DFT results

## gaseous TeO2Br⁺, singlet, rearranged, cation of: bromodioxotellurium
ωB97X-D3(BJ) results
Te partial atomic charge (Hirshfeld): 0.96 e
net charge on each O atom from Hirshfeld population analysis: -0.07 e
Br partial atomic charge (Hirshfeld): 0.19 e